| Compound | Space group | System | Functional | Remark | Result |
|---|---|---|---|---|---|
| gas-phase fragmentation reaction [LaO(OH)]⁺ → [OH]⁺ + LaO | - | - | ωB97M-V//ωB97X-D3(BJ) | not checked against measurements | D(0 K) 9.74 eV |
| clean p(2×2)-reconstructed Si(100) surface with asymmetric dimers | - | band of the N-C stretch of CH3 bonded to N (mixed with the rock of CH3 bonded to C; the lower in wavenumber of 2 such; 2 modes per cell) at the reacting site after the step Hf(NEtMe)4 → Hf(NEtMe)3* + NEtMe*, 1.2 nm² cell | DFT-PBEsol | not checked against measurements; the product may have lower forms; rough, from few k-points | infrared band strength per cell, summed over the two in-plane axes 210 km/mol |
| amorphous multicomponent oxide with In, Ga and Zn cations in a mole ratio of 1:1:4 | - | O atom (of a hydroxyl; neighbours Zn at 1.99 Å (which has 4 O), Zn at 2.04 Å (5 O), Zn at 2.14 Å (5 O); H at 0.984 Å; 0.98 Å from the defect) at interstitial H (charge +1; as a hydroxyl; nearest metals Zn at 2.3 Å, Zn at 2.4 Å, Zn at 2.4 Å, Zn at 2.6 Å and Zn at 2.7 Å) | LAK on r2SCAN geometries | such values missed their lab check; a learned potential made the glass; includes a lasting rearrangement of the glass | ¹⁷O QCC (C_Q) -5.73 MHz; electric-field-gradient (EFG) asymmetry η 0.23 |
| OH-terminated α-cristobalite SiO2(101), 4.9 single SiOH/nm² | - | reaction O-Zr(C5H5)(NMe2)2* + O3 → O-Zr(C5H5)(NMe2)(NMeCH2-OOOH)* (oxidant's insertion; following O-H* + ZrCp(NMe2)3 → O-Zr(C5H5)(NMe2)2* + HNMe2; the grafted Zr is bonded to one O of the surface), 1.63 nm² cell | r2SCAN+rVV10 | not checked against measurements | reaction energy with the separated reactants as the zero of energy, to the product -2.19 eV; reaction energy for the lowest-energy site found, from separated reactants to product -2.65 eV |
| interstitial B at the Σ5 (210)[001] STGB in L1_2-ordered Al3Sc | - | most stable interstitial site, one solute atom per 1.12 nm² | DFT (r2SCAN) | not checked against measurements | ΔE for moving the solute from an interstitial site in bulk Al3Sc to the segregation site (negative = downhill) -0.89 eV |
| a 7-layer stack of WS2 in AbA BcB CaC AbA BcB CaC AbA stacking | - | sites lettered from the bottom, anions in capitals | rev-vdW-DF2 | not checked against measurements | VBM relative to the vacuum level above -5.454 eV; vacuum-aligned CBM (top-side vacuum reference) -4.541 eV |
| Y2Pt | Pnma | r2SCAN structure, axes b < a < c | LAK | - | G/A (ballistic) across (111) 0.373 ×10¹⁵ S/m² |
| Hg3NbF6 | P-31m, trigonal | r2SCAN structure | DFT-PBEsol | without dispersion, so weakly bound layers or chains may lie too far apart | ρ₀λ product along a (constant mean free path approximation) 16.5 ×10⁻¹⁶ Ω m²; ρ₀λ product along c (constant mean free path approximation) 84300 ×10⁻¹⁶ Ω m²; ratio λ/⟨σ⟩ of mean free path to direction-averaged conductivity (constant λ) 24.7 ×10⁻¹⁶ Ω m² |